RhTa2Zr2 in No. 139 by DFT-LDA => formation energy -0.33 eV/atom
Nb2Hf2CN3 in No. 123 by GGA-PBEsol => formation energy -1.37 eV/atom
potassium diiodoaurate(I) (KAuI2) in No. 194 by optB86b-vdW => formation energy -0.89 eV/atom
WAgCuS4 in No. 23 by r2SCAN+rVV10 => formation energy -0.50 eV/atom
AgZnZr in No. 107 by mBEEF => formation energy -0.17 eV/atom
GaCu2Pd in No. 123 by BLYP => formation energy -0.20 eV/atom
GaZnHf2 in No. 123 by HSE06 hybrid DFT (remark: doubtful: it includes the strain energy of another functional's geometry) => formation energy -0.27 eV/atom
TaRuCu in I4mm by RPA@r2SCAN => formation energy -0.18 eV/atom
AlGaLiSc in No. 47 by MS-PBEl (remark: doubtful: it includes the strain energy of another functional's geometry) => formation energy -0.39 eV/atom
Zr4AsC2S in No. 187 by AM05 (remark: doubtful: it includes the strain energy of another functional's geometry) => formation energy -1.23 eV/atom
CuCs5SbAs in No. 160 by DFT-LDA => formation energy -0.37 eV/atom
CuAgO2 in No. 47 by DFT-LDA => formation energy -0.63 eV/atom
Ti4AsInN2 in No. 187 by r2SCAN+SOC (remark: doubtful: it includes the strain energy of another functional's geometry) => formation energy -1.33 eV/atom
CdTlF6 in R-3 by PET-MAD-S 1.6 (machine-learned potential) (remark: doubtful: it relaxed to a cell whose proportions differ from the given one's by over 8%) => formation energy -1.84 eV/atom
Al2AgS3I in No. 8 by GGA-PBEsol => formation energy -0.84 eV/atom
Rh4Zr4As3P in No. 215 by DFT-LDA => formation energy -1.07 eV/atom
SnCu2MgSe3Te in No. 8 by r2SCAN+SOC => formation energy -0.54 eV/atom
PdZr2N in No. 166 by r2SCAN meta-GGA => formation energy -1.16 eV/atom
Ag3Ge in No. 221 by r2SCAN+D3(BJ)+SOC => formation energy 0.14 eV/atom
La2AsBi in R-3m by MACE-MPA-0 (machine-learned potential) => formation energy -1.30 eV/atom
V2TaC in No. 194 by GGA-PBEsol => formation energy -0.31 eV/atom
NaLiTiF6 in P312 by rSCAN (remark: doubtful: it includes the strain energy of another functional's geometry) => formation energy -3.46 eV/atom
Cu4PtNb in No. 216 by r2SCAN+SOC => formation energy -0.19 eV/atom
SrCo2Sn2 in I4/mmm by SevenNet-0 (machine-learned potential) (remark: doubtful: it relaxed to a cell whose proportions differ from the given one's by over 8%) => formation energy -0.17 eV/atom
PdCoNbSi2 in No. 119 by WC (remark: doubtful: it includes the strain energy of another functional's geometry) => formation energy -0.49 eV/atom
Ag3Mg in No. 194 by HSE06 hybrid DFT (remark: doubtful: it includes the strain energy of another functional's geometry) => formation energy -0.15 eV/atom
ZnRhSc2 in No. 225 by LAK (remark: doubtful: it includes the strain energy of another functional's geometry) => formation energy -0.68 eV/atom
Ba2TlKBr6 in No. 146 by GGA-PBEsol => formation energy -1.93 eV/atom
AgSr2LaSe4 in P2/m by r2SCAN+SOC => formation energy -1.87 eV/atom
Co2Fe7 in P-31m by PET-OMat-S (machine-learned potential) => formation energy 0.09 eV/atom
InNiAuPd in No. 47 by TPSS => formation energy -0.26 eV/atom
AlLiCa in No. 189 by DFT-LDA => formation energy -0.08 eV/atom